{"compound": "Hf2ZrGa3Al6", "space_group": "Fmmm", "method": "HISS", "volume [Å³/atom]": 17.1}
{"compound": "GaIn3SbAs3", "space_group": "R3m, no. 160", "method": "LC-ωPBE+SOC", "volume [Å³/atom]": 26.9}